First-principles data

crystal & case & theory & remark & result \\
\hline
a-Si$_3$N$_4$ surface bearing 4.3 NH$_2$ groups and 4.3 NH groups per nm² & reaction N-H* + Ru(EtCp)(NC4H4) → N-Ru(EtCp)* + pyrrole (Ru(EtCp)(NC4H4) = (ethylcyclopentadienyl)(pyrrolyl)ruthenium) at a full inhibitor layer of acetic acid (bound by AcOH + NH2* → C2H3O2* + NH3; 4.3 per nm²), supercell area 1.16 nm², p$_{gas}$ = 10 Pa & transition-state theory on rev-vdW-DF2//r2SCAN+rVV10 & not checked against measurements; its edge-sharing tetrahedra may be unusually reactive; one patch of a glass that a learned potential made; the slab has a lower form; with estimated vibrations & Arrhenius activation energy of the reaction from the adsorbed state at 250 °C 2.19 eV; log10 of the forward rate constant from the adsorbed state (s⁻¹) at 250 °C -8.9; log10 of the reverse rate constant in s⁻¹ at 250 °C 7.5; Arrhenius-form activation energy for release of the gaseous product from the surface at 250 °C 0.89 eV; log10[k$_{des}$(product) (s⁻¹)] at 250 °C 10.1; log10 of the reaction probability at 250 °C -20.7 \\
Si$_{0.5}$Ge$_{0.5}$(100)-2×1 surface with one hydrogen atom bonded to each end of every dimer & reaction Ge-H* + PCl3 → Ge-Cl* + PHCl2, supercell area 1.22 nm², p$_{gas}$ = 10 Pa & transition-state theory on HSE06-D3(BJ)//r2SCAN+rVV10 & r2SCAN+rVV10 missed its lab check on sticking probabilities; a lower path may exist; one random arrangement of the alloy & Arrhenius activation energy of the reaction from the adsorbed state at 250 °C 1.28 eV; log10 of the forward rate constant from the adsorbed state (s⁻¹) at 250 °C -0.3; log10 of the reverse rate constant in s⁻¹ at 250 °C -4.0; log10 of the reaction probability at 250 °C -12.5 \\
amorphous Ta2O5 with 4.7 OH per nm² & reaction C2H3O2* + H2 → AcOH + H* at a full inhibitor layer of acetic acid (bound by AcOH + OH* → C2H3O2* + H2O; 3.9 per nm²), 1.27 nm² cell, gas at 10 Pa & transition-state theory on HSE06-D3(BJ)//r2SCAN+rVV10 & r2SCAN+rVV10 missed its lab check on layers' densities and losses; one patch of a glass that a learned potential made; the reference surface relaxed to a lower form; the slab has a lower form & Arrhenius activation energy of the reaction from the adsorbed state at 250 °C 0.81 eV; log10 of the forward rate constant from the adsorbed state (s⁻¹) at 250 °C 2.0; log10 of the reverse rate constant in s⁻¹ at 250 °C 13.0; Arrhenius-form activation energy for release of the gaseous product from the surface at 250 °C 1.01 eV; log10[k$_{des}$(product) (s⁻¹)] at 250 °C 8.1; log10 of the reaction probability at 250 °C -15.5 \\
amorphous Al$_2$O$_3$ with 7.2×10¹⁴ OH/cm² & reaction O-H* + HfCl4 → O-HfCl3* + HCl at a full inhibitor layer of (dimethylamino)trimethylsilane (bound by SiMe3(NMe2) + H* → SiC3H9* + C2H7N; 2.7 per nm²), less one molecule per cell,, supercell area 1.11 nm², p$_{gas}$ = 10 Pa & transition-state theory on r2SCAN+rVV10 & not checked against measurements; one patch of a glass that a learned potential made; the slab has a lower form; with estimated vibrations & Arrhenius activation energy of the reaction from the adsorbed state at 250 °C 0.88 eV; log₁₀ of the Arrhenius prefactor for the surface reaction starting from the adsorbed state, in s⁻¹, at 250 °C 13.1; log10 of the forward rate constant from the adsorbed state (s⁻¹) at 250 °C 4.7; log10 of the reverse rate constant in s⁻¹ at 250 °C 12.0; log10 of the reaction probability at 250 °C 0.0 \\
bare tungsten(110) & reaction TaCl5 → TaCl4* + Cl* at a full inhibitor layer of aniline (bound by aniline → C6H6N* + ½ H2; 2.0 per nm²), less one molecule per cell,, supercell area 1.48 nm², p$_{gas}$ = 10 Pa & transition-state theory on r2SCAN+rVV10 & not checked against measurements; the inhibitors move aside, over an unknown barrier; with estimated vibrations & Arrhenius activation energy of the reaction from the adsorbed state at 400 °C 0.10 eV; log₁₀ of the Arrhenius prefactor for the surface reaction starting from the adsorbed state, in s⁻¹, at 400 °C 13.2; log10 of the forward rate constant from the adsorbed state (s⁻¹) at 400 °C 12.5; log10 of the reverse rate constant in s⁻¹ at 400 °C 12.6; log10(forward TOF / s⁻¹) at 400 °C, without the back reaction 4.0 \\
amorphous SiO2 with 4.1 OH per nm² & reaction [C4H10O3P]* + Ru(tmm)(CO)3 → [C4H10O3P]Ru(tmm)(CO)2* + CO (Ru(tmm)(CO)3 = tricarbonyl(trimethylenemethane)ruthenium) at a full inhibitor layer of butylphosphonic acid (bound by BuPO3H2 + OH* → PC4H10O3* + H2O; 3.4 per nm²), less one molecule per cell,, 1.45 nm² cell, gas at 10 Pa & transition-state theory on optB88-vdW//r2SCAN+rVV10 & not checked against measurements; an unconfirmed saddle; one patch of a glass that a learned potential made; the slab has a lower form; with estimated vibrations & Arrhenius activation energy of the reaction from the adsorbed state at 250 °C 1.58 eV; log10 of the forward rate constant from the adsorbed state (s⁻¹) at 250 °C -3.3; log10 of the reverse rate constant in s⁻¹ at 250 °C 8.4; log10 of the reaction probability at 250 °C -12.8 \\
amorphous HfO$_2$ with 6.7×10¹⁴ OH/cm² & reaction [C4H4N]* + HfCp(NMe2)3 → NMe2* + [C4H4N]Hf(C5H5)(NMe2)2 (HfCp(NMe2)3 = (cyclopentadienyl)tris(dimethylamido)hafnium) at a full inhibitor layer of pyrrole (bound by pyrrole + OH* → C4H4N* + H2O; 3.3 per nm²), less one molecule per cell,, supercell area 1.19 nm², p$_{gas}$ = 10 Pa & transition-state theory on optB88-vdW//r2SCAN+rVV10 & not checked against measurements; from a constrained structure, not a true saddle; one patch of a glass that a learned potential made; with estimated vibrations & Arrhenius activation energy of the reaction from the adsorbed state at 250 °C 1.31 eV; log10 of the forward rate constant from the adsorbed state (s⁻¹) at 250 °C -2.3; log10 of the reverse rate constant in s⁻¹ at 250 °C 1.5; log10 of the reaction probability at 250 °C -6.6 \\
bare Ru(0001) & reaction C4H11OSi* + H2O → SiMe3(OMe) + OH* at a full inhibitor layer of methoxytrimethylsilane (bound by SiMe3(OMe) → SiC4H11O* + ½ H2; 2.5 per nm²), 1.57 nm² cell, gas at 10 Pa & transition-state theory on optB88-vdW//r2SCAN+rVV10 & r2SCAN+rVV10 missed its lab check on layers' densities and losses; includes a rearrangement of the surface; some of the layer's molecules broke further as it was packed & Arrhenius activation energy of the reaction from the adsorbed state at 250 °C 0.71 eV; log10 of the forward rate constant from the adsorbed state (s⁻¹) at 250 °C 7.8 \\
bare copper(111) & reaction [C4H9S]* + HfCp2Cl2 → Cl* + [C4H9S]Hf(C5H5)2Cl (HfCp2Cl2 = dichlorobis(cyclopentadienyl)hafnium) at a full inhibitor layer of butanethiol (bound by BuSH → C4H9S* + ½ H2; 6.1 per nm²), supercell area 1.48 nm², p$_{gas}$ = 10 Pa & transition-state theory on optB88-vdW//r2SCAN+rVV10 & not checked against measurements; a structure isn't fully relaxed; an inhibitor lifts off the surface, over an unknown barrier; from a constrained structure, not a true saddle; its electronic state is in doubt; with estimated vibrations & Arrhenius activation energy of the reaction from the adsorbed state at 250 °C 2.67 eV; log10 of the forward rate constant from the adsorbed state (s⁻¹) at 250 °C -13.1; log10 of the reaction probability at 250 °C -25.6 \\
amorphous TiO$_2$ with 4.1×10¹⁴ OH/cm² & reaction O-H* + Ru(tmm)(CO)3 → O-Ru(CO)3(tmm·H)* (Ru(tmm)(CO)3 = tricarbonyl(trimethylenemethane)ruthenium) at a full inhibitor layer of bis(dimethylamino)dimethylsilane (bound by SiMe2(NMe2)2 + H* → SiC4H12N* + C2H7N; 2.0 per nm²), supercell area 1.46 nm², p$_{gas}$ = 10 Pa & transition-state theory on HSE06-D3(BJ)//r2SCAN+rVV10 & not checked against measurements; an unconfirmed saddle; one patch of a glass that a learned potential made; with estimated vibrations & Arrhenius activation energy of the reaction from the adsorbed state at 250 °C 1.46 eV; log10 of the forward rate constant from the adsorbed state (s⁻¹) at 250 °C -1.6; log10 of the reverse rate constant in s⁻¹ at 250 °C 3.2; log10(forward TOF / s⁻¹) at 250 °C, without the back reaction -9.6 \\
wurtzite CoO(0001) with 5.7 bridging OH per nm² (a model of cobalt's native oxide), carrying the product of MoCl5 → MoCl4* + Cl* & reaction MoCl4* + H2 → MoHCl3* + HCl, supercell area 1.40 nm², p$_{gas}$ = 10 Pa & transition-state theory on rev-vdW-DF2//r2SCAN+rVV10 & not checked against measurements; a lower path may exist; a spin crossing wasn't calculated; the precursor's own reaction is doubtful; this method nearly closes the oxide's gap & Arrhenius activation energy of the reaction from the adsorbed state at 250 °C 0.84 eV; log10 of the forward rate constant from the adsorbed state (s⁻¹) at 250 °C 4.6; log10 of the reaction probability at 250 °C -12.6 \\
bare molybdenum(110) & reaction MoO2Cl2 → MoOCl2* + O* at a full inhibitor layer of acetylacetone (enol) (bound by Hacac → C5H7O2* + ½ H2; 3.3 per nm²), supercell area 1.54 nm², p$_{gas}$ = 10 Pa & transition-state theory on optB88-vdW//r2SCAN+rVV10 & not checked against measurements; from a constrained structure, not a true saddle; the adsorbed precursor is ionized, so this holds only at about one per cell; the inhibitors move aside, over an unknown barrier; the top may be a constrained point on the way into the layer; with estimated vibrations & Arrhenius activation energy of the reaction from the adsorbed state at 400 °C 0.82 eV; log10 of the forward rate constant from the adsorbed state (s⁻¹) at 400 °C 5.7; log10(forward TOF / s⁻¹) at 400 °C, without the back reaction -1.4 \\
bare TiN(100) & reaction [C4H7O]* + Mo(cht)(CO)3 → [C4H7O]Mo(cht)(CO)2* + CO (Mo(cht)(CO)3 = tricarbonyl(cycloheptatriene)molybdenum) at a full inhibitor layer of butanal (bound by butanal → C4H7O* + ½ H2; 5.6 per nm²), 1.78 nm² cell, gas at 10 Pa & transition-state theory on optB88-vdW//r2SCAN+rVV10 & not checked against measurements; a spectator ligand has slipped on or left its metal; its electronic state is in doubt; with estimated vibrations & Arrhenius activation energy of the reaction from the adsorbed state at 250 °C 3.04 eV; log10 of the forward rate constant from the adsorbed state (s⁻¹) at 250 °C -18.5 \\
hydroxylated (-111) surface of monoclinic ZrO$_2$, with 4.5 bridging OH groups per nm² & reaction C6H11O* + H2 → C6H12O + H* at a full inhibitor layer of 3-hexyne (bound by hexyne + H* → C6H11*; 3.0 per nm²), supercell area 1.33 nm², p$_{gas}$ = 10 Pa & transition-state theory on ωB97M-V//r2SCAN+rVV10 & r2SCAN+rVV10 missed its lab check on layers' densities and losses; a higher saddle may lie on the way & Arrhenius activation energy of the reaction from the adsorbed state at 250 °C 1.44 eV; log10 of the forward rate constant from the adsorbed state (s⁻¹) at 250 °C -2.4; log10 of the reverse rate constant in s⁻¹ at 250 °C 10.9; log10 of the reaction probability at 250 °C -18.7 \\
Cu$_2$O(100) surface bearing 5.6 bridging OH groups per nm², representing the native oxide of copper & reaction O-H* + MoF6 → O-MoF5* + HF, supercell area 1.43 nm², p$_{gas}$ = 10 Pa & transition-state theory on rev-vdW-DF2//r2SCAN+rVV10 & this method missed its lab check on sticking probabilities; a spin crossing wasn't calculated; a structure isn't fully relaxed; an electron probably moves on adsorption; the adsorbed molecule is an ion & Arrhenius activation energy of the reaction from the adsorbed state at 250 °C 0.58 eV; log10 of the forward rate constant from the adsorbed state (s⁻¹) at 250 °C 6.1 \\
amorphous MoO$_3$ with 4.1 OH/nm² (model of the native oxide on Mo) & reaction O-H* + MoO2Cl2 → O-MoO2Cl* + HCl at a full inhibitor layer of 3-hexyne (bound by hexyne + H* → C6H11*; 2.7 per nm²), less one molecule per cell,, supercell area 1.46 nm², p$_{gas}$ = 10 Pa & transition-state theory on HSE06-D3(BJ)//r2SCAN+rVV10 & not checked against measurements; from a constrained structure, not a true saddle; one patch of a glass that a learned potential made; the products lie above the transition state; with estimated vibrations & Arrhenius activation energy of the reaction from the adsorbed state at 400 °C 1.00 eV; log10 of the forward rate constant from the adsorbed state (s⁻¹) at 400 °C 5.8; log10 of the reaction probability at 400 °C -6.8 \\